Computed values

## PdFe (R-3m, rhombohedral)
MACE-MPA-0 (machine-learned potential) results
volume: 14.1 Å³ per atom

## NiAl2F9 (Cmcm, orthorhombic)
PBE+U results
volume: 13.2 Å³ per atom

## HfZr2CN2 (Imm2, orthorhombic)
PBE results
volume: 12.3 Å³ per atom

## BaSrTi2O6 (P4/mmm), -0.75% biaxial strain in the (001) plane
rigid-ion Morse (force field) results
volume: 12.4 Å³ per atom

## AgCu5Sn2 (Pm), +0.75% uniaxial strain along [100]
LDA results
volume: 14.2 Å³ per atom

## LaAl3O6 (R3)
MACE-MPA-0 (machine-learned potential) results
volume: 10.3 Å³ per atom

## GeSi2N4 (Pm, monoclinic), uniaxial strain ε = +1.5% along [010]
PET-OMat-S (machine-learned potential) results
volume: 11.4 Å³ per atom

## NiAgIr2 (P4mm, tetragonal)
PBE results
volume: 14.4 Å³ per atom